Simulation summary

C₃₂H₃₄N₂O₂S₂ (P1̄) | r2SCAN+rVV10 | mean Bader charge (C): 0.12 e | mean Bader charge (H): 0.02 e | mean Bader charge (O): -1.22 e | mean Bader charge (N): -1.31 e | mean Bader charge (S): 0.33 e
Cs2KCrF6 (Fm-3m) | r2SCAN+U | mean Bader charge (Cs): 0.92 e | mean Bader charge (K): 0.89 e | mean Bader charge (Cr): 2.05 e | mean Bader charge (F): -0.80 e
Pt₄Er₅ (Pnma) | r2SCAN | mean Bader charge (Er): 1.60 e | mean Bader charge (Pt): -2.00 e
C₁₂H₁₆O₃S (P2₁) | r2SCAN+rVV10 | mean Bader charge (C): 0.11 e | mean Bader charge (H): 0.06 e | mean Bader charge (O): -1.18 e | mean Bader charge (S): 1.31 e
Ba2AlPuS5 (Cmc21) | r2SCAN+rVV10 | mean Bader charge (Ba): 1.49 e | mean Bader charge (Al): 2.31 e | mean Bader charge (Pu): 1.80 e | mean Bader charge (S): -1.42 e
NpAg₂Cs₂Se₄ (C2/m) | r2SCAN+rVV10 | mean Bader charge (Cs): 0.77 e | mean Bader charge (Ag): 0.23 e | mean Bader charge (Np): 1.90 e | mean Bader charge (Se): -0.98 e
MgCr2Pt9 (P4/mmm) | r2SCAN | mean Bader charge (Mg): 1.66 e | mean Bader charge (Cr): 1.19 e | mean Bader charge (Pt): -0.45 e
Zn₄AuPd₅ (P4/mmm) | r2SCAN | mean Bader charge (Pd): -0.36 e | mean Bader charge (Au): -0.14 e | mean Bader charge (Zn): 0.49 e
ZnCo₄Ge₂ (R3̄m) | r2SCAN | mean Bader charge (Co): -0.07 e | mean Bader charge (Zn): 0.31 e | mean Bader charge (Ge): -0.01 e
AgRh₂Y₄ (R3̄m) | r2SCAN | mean Bader charge (Y): 1.52 e | mean Bader charge (Rh): -2.41 e | mean Bader charge (Ag): -1.26 e
Co₂Mg₃Nd₄ (P2/m) | r2SCAN | mean Bader charge (Nd): 0.89 e | mean Bader charge (Mg): -0.07 e | mean Bader charge (Co): -1.68 e
Na₃TlTe₂O₆ (P3̄) | r2SCAN | mean Bader charge (Na): 0.89 e | mean Bader charge (Tl): 0.71 e | mean Bader charge (Te): 2.15 e | mean Bader charge (O): -1.28 e